In₆S₂Se₂Te₅ (C2/m) | r2SCAN+D3(BJ) | average distance from the In site to the atoms in its nearest-neighbour shell: 2.886 Å
Lu₄C₃ (I-43d) | r²SCAN | formation enthalpy: -0.56 eV atom⁻¹